Simulation summary

r2SCAN+rVV10 with HSE06 band edges predicts that interstitial K in Bi3SbTe6 (R-3m) (an ordered alloy, in the growth that favours it most, with chemical potentials relative to the elements of -2.13 eV for K) (remark: a lower state may be missing; not converged with the cell's size; not checked against measurements) has a formation energy E_f of the defect with charge +1 for a Fermi level at the top of the valence band of 1.00 eV and a defect formation energy E^f for a mid-gap Fermi level of 1.35 eV.
r2SCAN on HSE06 geometries gives the vacancy-manganese pair (V_Ga–Mn_Ga) in gallium nitride (charge +1, spin 2, about C1 symmetry, nucleus: Ga with 4 N at 1.93 to 1.96 Å, 6.11 Å from the atom with the most spin) (remark: a state with opposed spins is lower; the ground state is unsure; the isotropic part lacks core polarization; in a test radical the isotropic part was over 25% off the all-electron value) a gallium-69 contact hyperfine constant of -24.5 MHz and an anisotropic part (A∥ − a_iso)/2 of the ⁶⁹Ga hyperfine interaction of 0.27 MHz.